First-principles data

triclinic HB₄O₅F₃ in P1, gap: G0W0; the Bethe-Salpeter equation (on r²SCAN's bands); BSE binding energy of the lowest singlet exciton 1.988 eV; energy separation from S1 to the first bright excitonic state 0.000 meV; energy of the first non-dark singlet exciton relative to the lowest singlet 0.000 meV; total oscillator strength of the first bright excitonic transition 0.46 per nm³; oscillator strength of the first bright exciton along its strongest polarization direction 1.4 per nm³; singlet–triplet energy gap ΔEST 417.5 meV
KC4N3 in R32; the Bethe-Salpeter equation (on r²SCAN's bands); BSE binding energy of the lowest singlet exciton 3.427 eV; energy separation from S1 to the first bright excitonic state 1828 meV; total oscillator strength of the first bright excitonic transition 5.74 per nm³; oscillator strength of the first bright exciton along its strongest polarization direction 8.6 per nm³; singlet–triplet energy gap ΔEST 266.3 meV
monoclinic NbOCl₂ in C2; the Bethe-Salpeter equation (on r²SCAN's bands); BSE binding energy of the lowest singlet exciton 0.851 eV; singlet–triplet energy gap ΔEST 301.1 meV
orthorhombic K₂O in Pnma; the Bethe-Salpeter equation (on r²SCAN's bands); BSE binding energy of the lowest singlet exciton 0.587 eV; energy separation from S1 to the first bright excitonic state 207 meV; total oscillator strength of the first bright excitonic transition 0.94 per nm³; oscillator strength of the first bright exciton along its strongest polarization direction 2.8 per nm³
MgTiTeO6 in P312; the Bethe-Salpeter equation (on r²SCAN's bands); BSE binding energy of the lowest singlet exciton 0.861 eV; energy separation from S1 to the first bright excitonic state 0.000 meV; total oscillator strength of the first bright excitonic transition 0.38 per nm³; oscillator strength of the first bright exciton along its strongest polarization direction 0.6 per nm³; singlet–triplet energy gap ΔEST 179.7 meV
CsGaSe₂-mC16; the Bethe-Salpeter equation (on r²SCAN's bands); BSE binding energy of the lowest singlet exciton 0.948 eV; energy separation from S1 to the first bright excitonic state 717 meV; energy of the first non-dark singlet exciton relative to the lowest singlet 0.000 meV; singlet–triplet energy gap ΔEST 183.0 meV
tetragonal GaHf₂NbO₈ in I4̄, gap: G0W0; the Bethe-Salpeter equation (on r²SCAN's bands); BSE binding energy of the lowest singlet exciton 0.715 eV; energy separation from S1 to the first bright excitonic state 0.000 meV; energy of the first non-dark singlet exciton relative to the lowest singlet 0.000 meV; total oscillator strength of the first bright excitonic transition 0.48 per nm³; oscillator strength of the first bright exciton along its strongest polarization direction 0.7 per nm³; singlet–triplet energy gap ΔEST 222.5 meV
zircon-type ScPO₄ in I4₁/amd; the Bethe-Salpeter equation (on r²SCAN's bands); BSE binding energy of the lowest singlet exciton 1.241 eV; energy separation from S1 to the first bright excitonic state 69 meV; total oscillator strength of the first bright excitonic transition 1.57 per nm³; singlet–triplet energy gap ΔEST 15.2 meV
KZnHF2 in P4/mmm; the Bethe-Salpeter equation (on r²SCAN's bands); BSE binding energy of the lowest singlet exciton 0.659 eV; energy separation from S1 to the first bright excitonic state 0.000 meV; energy of the first non-dark singlet exciton relative to the lowest singlet 0.000 meV; total oscillator strength of the first bright excitonic transition 2.81 per nm³; oscillator strength of the first bright exciton along its strongest polarization direction 8.4 per nm³; singlet–triplet energy gap ΔEST 401.1 meV
trigonal SrCd₂Br₃Cl₃ in P31m; the Bethe-Salpeter equation (on r²SCAN's bands); BSE binding energy of the lowest singlet exciton 0.601 eV; energy separation from S1 to the first bright excitonic state 0.000 meV; total oscillator strength of the first bright excitonic transition 1.49 per nm³; oscillator strength of the first bright exciton along its strongest polarization direction 2.2 per nm³; singlet–triplet energy gap ΔEST 161.1 meV
hexagonal HgF₂ in P6̄2m; the Bethe-Salpeter equation (on r²SCAN's bands); BSE binding energy of the lowest singlet exciton 0.271 eV
WOCl4 in I4; the Bethe-Salpeter equation (on r²SCAN's bands); BSE binding energy of the lowest singlet exciton 1.164 eV; singlet–triplet energy gap ΔEST 838.0 meV
monoclinic HgZnBO₃ in Cm; the Bethe-Salpeter equation (on r²SCAN's bands); BSE binding energy of the lowest singlet exciton 0.603 eV; energy separation from S1 to the first bright excitonic state 0.000 meV; total oscillator strength of the first bright excitonic transition 2.42 per nm³; oscillator strength of the first bright exciton along its strongest polarization direction 3.6 per nm³; singlet–triplet energy gap ΔEST 292.9 meV
LiScIn2F6 in Fm-3m; the Bethe-Salpeter equation (on r²SCAN's bands); BSE binding energy of the lowest singlet exciton 0.435 eV; energy separation from S1 to the first bright excitonic state 156 meV; energy of the first non-dark singlet exciton relative to the lowest singlet 156 meV; total oscillator strength of the first bright excitonic transition 9.48 per nm³; oscillator strength of the first bright exciton along its strongest polarization direction 9.5 per nm³
monoclinic RbHgCrO₄ in C2/m; the Bethe-Salpeter equation (on r²SCAN's bands); BSE binding energy of the lowest singlet exciton 1.576 eV; energy separation from S1 to the first bright excitonic state 564 meV; energy of the first non-dark singlet exciton relative to the lowest singlet 91 meV; total oscillator strength of the first bright excitonic transition 0.16 per nm³; oscillator strength of the first bright exciton along its strongest polarization direction 0.5 per nm³; singlet–triplet energy gap ΔEST 374.5 meV
rhombohedral Ca(OH)₂ in R3̄m; the Bethe-Salpeter equation (on r²SCAN's bands); BSE binding energy of the lowest singlet exciton 1.077 eV; energy separation from S1 to the first bright excitonic state 0.000 meV; energy of the first non-dark singlet exciton relative to the lowest singlet 0.000 meV; total oscillator strength of the first bright excitonic transition 4.51 per nm³; oscillator strength of the first bright exciton along its strongest polarization direction 6.8 per nm³; singlet–triplet energy gap ΔEST 228.9 meV
rhombohedral K₂Mg₂H₃F₃ in R3̄m; the Bethe-Salpeter equation (on r²SCAN's bands); BSE binding energy of the lowest singlet exciton 1.046 eV; energy separation from S1 to the first bright excitonic state 0.000 meV; total oscillator strength of the first bright excitonic transition 10.74 per nm³; oscillator strength of the first bright exciton along its strongest polarization direction 16.1 per nm³; singlet–triplet energy gap ΔEST 590.4 meV
monoclinic As₂O₃ in Cc, gap: G0W0; the Bethe-Salpeter equation (on r²SCAN's bands); BSE binding energy of the lowest singlet exciton 0.934 eV; energy separation from S1 to the first bright excitonic state 0.000 meV; total oscillator strength of the first bright excitonic transition 3.27 per nm³; oscillator strength of the first bright exciton along its strongest polarization direction 9.8 per nm³; singlet–triplet energy gap ΔEST 643.8 meV
cubic Rb₂InAlF₆ in Fm3̄m; the Bethe-Salpeter equation (on r²SCAN's bands); BSE binding energy of the lowest singlet exciton 1.420 eV; energy separation from S1 to the first bright excitonic state 0.000 meV; total oscillator strength of the first bright excitonic transition 10.55 per nm³; oscillator strength of the first bright exciton along its strongest polarization direction 10.6 per nm³; singlet–triplet energy gap ΔEST 1732.1 meV
VO2F in P1, gap: HSE06; the Bethe-Salpeter equation (on r²SCAN's bands); BSE binding energy of the lowest singlet exciton 1.074 eV; energy separation from S1 to the first bright excitonic state 189 meV; total oscillator strength of the first bright excitonic transition 0.53 per nm³; oscillator strength of the first bright exciton along its strongest polarization direction 1.6 per nm³; singlet–triplet energy gap ΔEST 145.7 meV
tetragonal CsLiBaH₄ in I4mm; the Bethe-Salpeter equation (on r²SCAN's bands); BSE binding energy of the lowest singlet exciton 0.657 eV; energy separation from S1 to the first bright excitonic state 23 meV; total oscillator strength of the first bright excitonic transition 1.87 per nm³; oscillator strength of the first bright exciton along its strongest polarization direction 2.8 per nm³
Li5InO4 in I-42m; the Bethe-Salpeter equation (on r²SCAN's bands); BSE binding energy of the lowest singlet exciton 0.761 eV; energy separation from S1 to the first bright excitonic state 0.000 meV; total oscillator strength of the first bright excitonic transition 3.09 per nm³; oscillator strength of the first bright exciton along its strongest polarization direction 4.6 per nm³; singlet–triplet energy gap ΔEST 300.1 meV
TlF-I in P4/nmm; the Bethe-Salpeter equation (on r²SCAN's bands); BSE binding energy of the lowest singlet exciton 0.335 eV; energy separation from S1 to the first bright excitonic state 0.000 meV; total oscillator strength of the first bright excitonic transition 5.50 per nm³
NbS2Cl2 in C2/m; the Bethe-Salpeter equation (on r²SCAN's bands); BSE binding energy of the lowest singlet exciton 0.713 eV; singlet–triplet energy gap ΔEST 199.2 meV
triclinic Na₂(BF₄)(BH₄) in P1, gap: G0W0; the Bethe-Salpeter equation (on r²SCAN's bands); BSE binding energy of the lowest singlet exciton 1.738 eV; energy separation from S1 to the first bright excitonic state 0.000 meV; energy of the first non-dark singlet exciton relative to the lowest singlet 0.000 meV; total oscillator strength of the first bright excitonic transition 4.32 per nm³; oscillator strength of the first bright exciton along its strongest polarization direction 12.9 per nm³; singlet–triplet energy gap ΔEST 402.9 meV
orthorhombic CsSbO₂ in Pbcm; the Bethe-Salpeter equation (on r²SCAN's bands); BSE binding energy of the lowest singlet exciton 1.263 eV; energy separation from S1 to the first bright excitonic state 0.000 meV; energy of the first non-dark singlet exciton relative to the lowest singlet 0.000 meV; total oscillator strength of the first bright excitonic transition 1.52 per nm³; oscillator strength of the first bright exciton along its strongest polarization direction 4.5 per nm³; singlet–triplet energy gap ΔEST 439.0 meV
orthorhombic Mg(NH₂)₂ in Ibam; the Bethe-Salpeter equation (on r²SCAN's bands); BSE binding energy of the lowest singlet exciton 0.942 eV; energy separation from S1 to the first bright excitonic state 0.000 meV; energy of the first non-dark singlet exciton relative to the lowest singlet 0.000 meV; total oscillator strength of the first bright excitonic transition 1.84 per nm³; oscillator strength of the first bright exciton along its strongest polarization direction 5.5 per nm³; singlet–triplet energy gap ΔEST 176.1 meV
Cs2HF in Fm-3m; the Bethe-Salpeter equation (on r²SCAN's bands); BSE binding energy of the lowest singlet exciton 0.822 eV; energy separation from S1 to the first bright excitonic state 0.000 meV; total oscillator strength of the first bright excitonic transition 9.57 per nm³; oscillator strength of the first bright exciton along its strongest polarization direction 9.6 per nm³; singlet–triplet energy gap ΔEST 652.2 meV
orthorhombic GeSO₄ in Pnma, gap: G0W0; the Bethe-Salpeter equation (on r²SCAN's bands); BSE binding energy of the lowest singlet exciton 0.963 eV; energy separation from S1 to the first bright excitonic state 116 meV; energy of the first non-dark singlet exciton relative to the lowest singlet 116 meV; total oscillator strength of the first bright excitonic transition 2.40 per nm³; oscillator strength of the first bright exciton along its strongest polarization direction 7.2 per nm³; singlet–triplet energy gap ΔEST 1386.2 meV
double perovskite Na₂LiAlH₆; the Bethe-Salpeter equation (on r²SCAN's bands); BSE binding energy of the lowest singlet exciton 0.509 eV; energy of the first non-dark singlet exciton relative to the lowest singlet 509 meV
orthorhombic Cs₂TiO₃ in Cmce, gap: G0W0; the Bethe-Salpeter equation (on r²SCAN's bands); BSE binding energy of the lowest singlet exciton 1.870 eV; energy of the first non-dark singlet exciton relative to the lowest singlet 0.000 meV; singlet–triplet energy gap ΔEST 183.2 meV
hexagonal AlB₄O₆N in P6₃mc, gap: G0W0; the Bethe-Salpeter equation (on r²SCAN's bands); BSE binding energy of the lowest singlet exciton 0.894 eV; energy separation from S1 to the first bright excitonic state 411 meV; energy of the first non-dark singlet exciton relative to the lowest singlet 6 meV; total oscillator strength of the first bright excitonic transition 0.38 per nm³; oscillator strength of the first bright exciton along its strongest polarization direction 0.6 per nm³; singlet–triplet energy gap ΔEST 211.8 meV